Calculated properties

InGaZnO4 quenched into the amorphous state at 270 K ps⁻¹, O atom (bonded to 1 In, 1 Ga and 2 Zn; 3.48 Å from the defect) at interstitial H (charge -1; as a hydroxyl; nearest metals Zn at 2.4 Å, Zn at 2.5 Å, Ga at 2.5 Å, Zn at 2.9 Å and Zn at 3.1 Å)
functional: DFT (r2SCAN)
remark: such values missed their lab check; a learned potential made the glass; metals trap two of the electrons, and in HSE06 such forms are almost never as stable as charge +1
¹⁷O C_Q: -2.28 MHz
electric field gradient asymmetry parameter: 0.43